According to rev-vdW-DF2, a single Ag-for-Ni substitution 3.3 Å under the mixed Ni–Si termination of NiSi(010) (lattice constants ordered b < a < c) has a signed vertical distance of Ag above the clean slab's top atoms of -3.24 angstrom, an Ag displacement from the ideal lattice site of 0.10 angstrom, a distance between Ag and the closest Si atom of 2.42 angstrom, a distance between Ag and the closest Ni atom of 2.68 angstrom, an Ag Bader charge of -0.47 e and a largest atomic displacement in the host lattice of 0.24 angstrom.